DFT results

AlGaN$_{2}$(100)/tetragonal MoO$_{2}$(101)
functional: r2SCAN+rVV10
remark: this method missed its lab check
bulk-crystal DC dielectric constant of the film material in the thickness direction: 8.63
bulk electronic dielectric constant of the film material normal to the interface: 4.74

Cr(110)–ZrC(110) (rock salt type) interface
functional: r2SCAN+rVV10
interfacial spacing d: 1.54 Å

LaRh$_{2}$/ZnO(000-1) stack
functional: DFT (r2SCAN)
interface energy: -2.26 J/m2

Cu$_{3}$Au(110)/HgCdTe$_{2}$(112) [zincblende (110)]
functional: r2SCAN+rVV10
minimum interfacial distance: 2.61 Å
interfacial dipole energy: 0.25 eV

CuInSe$_{2}$(110) deposited on InGaP$_{2}$(100) [zincblende (110)]
functional: r2SCAN+rVV10
remark: not checked against measurements
valence band offset E$_{v}$(CuInSe$_{2}$) − E$_{v}$(InGaP$_{2}$): 0.43 eV
conduction band offset E$_{c}$(CuInSe$_{2}$) − E$_{c}$(InGaP$_{2}$): -0.94 eV

TaSi$_{2}$(10-10)/TbVO$_{4}$(100) Schottky contact
functional: r2SCAN+rVV10 with HSE06 band edges
remark: this method failed a lab check: a barrier's change between two metals on one substrate; 4f levels left out
Schottky barrier height for electrons: 0.39 eV
Schottky barrier height for holes: 4.07 eV

amorphous AlNbO4 on monolayer WSe2
functional: dielectric-dependent PBE0
remark: a learned potential made the glass; this method failed its lab check
computed E$_{g}$ (insulator): 5.867 eV

CoAl(110)/AgTaF$_{6}$(102) Schottky contact
functional: r2SCAN+rVV10 with HSE06 band edges
remark: this method failed a lab check: a barrier's change between two metals on one substrate
Schottky barrier height for electrons: 2.25 eV
Schottky barrier height for holes: 2.95 eV

ZnTe$_{0.375}$S$_{0.625}$/Cd$_{0.625}$Zn$_{0.375}$S heterojunction, (110) orientation, at the in-plane lattice constant of GaAs
functional: HSE06 + SOC
conduction band offset E$_{c}$(Cd0.625Zn0.375S) − E$_{c}$(ZnTe0.375S0.625): -0.533 eV
valence band offset E$_{v}$(ZnTe0.375S0.625) − E$_{v}$(Cd0.625Zn0.375S): 0.989 eV
computed band gap of ZnTe0.375S0.625: 1.987 eV
computed band gap of Cd0.625Zn0.375S: 2.442 eV

a-Ba$_{0.8}$Ti$_{0.2}$O$_{1.2}$/4H-SiC heterojunction
functional: r2SCAN with hybrid band edges
remark: a learned potential made the glass; this method failed a lab check: barrier for electrons
conduction band discontinuity (barrier for electrons): 0.366 eV

thallium occupying germanium or silicon sites at the interface of silicon grown on (001)-oriented Si$_{0.75}$Ge$_{0.25}$, 1.66×10¹⁴ atoms/cm²
functional: DFT (r2SCAN)
remark: the alloy is an ordered stand-in
relative energy (Si site in bulk-like Si$_{0.75}$Ge$_{0.25}$ vs. main interface site): 0.03 eV
relative energy (Ge site in bulk-like Si$_{0.75}$Ge$_{0.25}$ vs. main interface site): 0.05 eV
relative energy (Si-site substitution in the 6th Si$_{0.75}$Ge$_{0.25}$ atomic layer vs. main interfacial site): -0.03 eV
solute energy measured from the principal interface site (substitutional for Si, third Si$_{0.75}$Ge$_{0.25}$ atomic plane): 0.00 eV
energy change on moving the impurity from the main interface site to the Ge site in the second atomic layer of Si$_{0.75}$Ge$_{0.25}$: 0.06 eV
energy change on moving the impurity from the main interface site to the Si site in the second atomic layer of Si$_{0.75}$Ge$_{0.25}$: 0.02 eV

Ge(110) deposited on SiC$_{2}$N$_{4}$(110)
functional: r2SCAN+rVV10 with HSE06 band edges
valence band offset E$_{v}$(Ge) − E$_{v}$(SiC$_{2}$N$_{4}$): 2.49 eV
conduction band offset E$_{c}$(Ge) − E$_{c}$(SiC$_{2}$N$_{4}$): -2.40 eV

GdVO$_{4}$(110)/CdBr$_{2}$(0001) [4H polytype]
functional: r2SCAN+rVV10
work of separation W$_{sep}$: 0.17 J/m2
minimum interfacial distance: 3.02 Å
interfacial dipole energy: 0.08 eV

a-Al$_{2}$O$_{3}$ covered by crystalline HfMoN$_{2}$
functional: r2SCAN with HSE06 band edges
remark: a learned potential made the glass; doubtful
Schottky barrier height for holes: 5.115 eV

Pd(001)–ZrSiO$_{4}$(100) (zircon type) interface
functional: r2SCAN+rVV10
remark: this method failed a lab check: a work of adhesion's change between two substrates
work of separation W$_{sep}$: 1.06 J/m2
work of adhesion (capped at twice the metal surface energy): 1.06 J/m2
wetting angle: 120 °

Ta(100)/TlBiTe$_{2}$(10-14)
functional: r2SCAN+rVV10
minimum interfacial distance: 2.82 Å
interfacial dipole energy: 0.06 eV

Ta$_{2}$Te$_{3}$(20-1)/Ba$_{3}$As$_{14}$(010)
functional: r2SCAN+rVV10
remark: this method failed a lab check: work of separation
work of separation W$_{sep}$: 0.26 J/m2

a-Si$_{0.9}$La$_{0.1}$O$_{1.19}$N$_{0.51}$/4H-SiC heterojunction
functional: r2SCAN with hybrid band edges
remark: a learned potential made the glass; this method failed a lab check: barrier for electrons
conduction band discontinuity (barrier for electrons): 2.252 eV

Bi in place of Ge at the interface of NiGe(101) on Ge(111), 1.79×10¹⁴ per cm²
functional: DFT (r2SCAN)
remark: an idealized interface; this method failed its lab check
electron SBH: 0.29 eV
p-type SBH: 0.07 eV

P63/mmc Ti3AlC2(0001) on P-421c Pd4Se(001)
functional: r2SCAN+rVV10
work of separation W$_{sep}$: 4.98 J/m2
minimum interfacial distance: 2.58 Å
contact potential across the interface: 0.00 eV

Cd(0001) on Sr-ended SrHfO3(101) (orthorhombic perovskite structure)
functional: r2SCAN+rVV10
remark: this method failed a lab check: a work of adhesion's change between two substrates
work of separation W$_{sep}$: 0.69 J/m2
work of adhesion (capped at twice the metal surface energy): 0.69 J/m2
wetting angle: 60 °

Mo$_{3}$Si/ZnSe(001) stack
functional: DFT (r2SCAN)
interface energy: 1.80 J/m2

β-Ga$_{1.75}$Al$_{0.25}$O$_{3}$/β-Ga$_{1.75}$In$_{0.25}$O$_{3}$ heterojunction, (−201) orientation, at the in-plane lattice constant of β-Ga$_{2}$O$_{3}$
functional: a dielectric-dependent hybrid + SOC
conduction band offset E$_{c}$(β-Ga1.75In0.25O3) − E$_{c}$(β-Ga1.75Al0.25O3): -0.208 eV
computed band gap of β-Ga1.75Al0.25O3: 5.247 eV
computed band gap of β-Ga1.75In0.25O3: 4.871 eV

Pm-3m ScPd3(100) on Fm-3m MgSe(100)
functional: r2SCAN+rVV10
minimum interfacial distance: 2.86 Å
interfacial dipole energy: 0.89 eV